Computed values

AlSnTe (C2/m); DFT-LDA; theoretical band gap 0.0 eV